When Na5BrCl4 (space group I4/mmm) is calculated with r2SCAN, the magnetic moment is 0.00 μB per atom.

When AlHF2 (space group P-1) is calculated with r2SCAN, the magnetic moment is 0.00 μB per atom.

We ran r2SCAN on cubic antiperovskite K3OBr and found that its magnetic moment is 0.00 μB per atom.

We ran r2SCAN on Ca2YO2(PO4) (space group Cmc21) and found that its magnetic moment is 0.00 μB per atom.

When B2 YAu (space group Pm-3m) is calculated with PBE, the magnetic moment is 0.00 μB per atom.

When BaCuSb (space group P6_3/mmc) is calculated with PBE, the magnetic moment is 0.00 μB per atom.

We ran PBE on SrPt2 (space group P6/mmm) and found that its magnetic moment is 0.00 μB per atom.

When NaHf4OsBi2 (space group I4/mcm) is calculated with r2SCAN, the magnetic moment is 0.00 μB per atom.

We ran r2SCAN on LiInMo2O8 (space group C2/c) and found that its magnetic moment is 0.00 μB per atom.

When NdPt3Si (space group P4mm) is calculated with r2SCAN (remark: 4f moments left out), the magnetic moment is 0.00 μB per atom.

When Cs3I2 (space group R-3m) is calculated with vdW-DF3-opt2, the magnetic moment is 0.00 μB per atom.

When ScPtZn (space group Pnma) is calculated with r2SCAN, the magnetic moment is 0.00 μB per atom.

We ran r2SCAN on SiAs2O7 (space group P63/m) and found that its magnetic moment is 0.00 μB per atom.

We ran r2SCAN on LaPd3Al2 (space group P6/mmm) and found that its magnetic moment is 0.00 μB per atom.

We ran rev-vdW-DF2 on Ba2IrI2 (space group R-3m) (remark: the magnetic order is undecided) and found that its magnetic moment is 0.20 μB per atom.

We ran r2SCAN on Pd5CdAs (space group P4/mmm) and found that its magnetic moment is 0.00 μB per atom.

When Al4GeAs2I2 (space group C2221) is calculated with r²SCAN+rVV10, the magnetic moment is 0.00 μB per atom.

We ran r²SCAN+rVV10 on Pd2Pt2SeS3 (space group P-4m2) and found that its magnetic moment is 0.00 μB per atom.

When ScZr2Po3Te3 (space group P-31m) is calculated with r²SCAN+rVV10, the magnetic moment is 0.00 μB per atom.

We ran r2SCAN on ReGa2Ge (space group P4_2nm) and found that its magnetic moment is 0.00 μB per atom.

When BaIn2SiTe6 (space group I422) is calculated with r²SCAN+rVV10, the magnetic moment is 0.00 μB per atom.

We ran r²SCAN+rVV10 on PbTa2O6 (space group Amm2) and found that its magnetic moment is 0.00 μB per atom.

When La2C2Te (space group P2_1/c) is calculated with r²SCAN+rVV10, the magnetic moment is 0.00 μB per atom.

When SmNiSb2 (space group P4/nmm) is calculated with r2SCAN (remark: 4f moments left out), the magnetic moment is 0.00 μB per atom.

We ran r2SCAN on RbBr2F (space group P4/mmm) and found that its magnetic moment is 0.00 μB per atom.

We ran PBE on MgRhCu4 (space group Cmmm) and found that its magnetic moment is 0.00 μB per atom.

We ran r2SCAN on KPdPb (space group Pnma) and found that its magnetic moment is 0.00 μB per atom.

When Ca2SmRu2 (space group C2/m) is calculated with r2SCAN (remark: 4f moments left out), the magnetic moment is 0.00 μB per atom.

When Cu3I2Cl (space group Pnnm) is calculated with r²SCAN+rVV10, the magnetic moment is 0.00 μB per atom.

When CrTiO5 (space group C2/c) is calculated with r²SCAN+rVV10, the magnetic moment is 0.00 μB per atom.

We ran PBEsol on Ce4H(NH2)3N4 (space group Pm) and found that its magnetic moment is 0.00 μB per atom.

When La2GeI2 (space group P-3m1) is calculated with r²SCAN+rVV10, the magnetic moment is 0.00 μB per atom.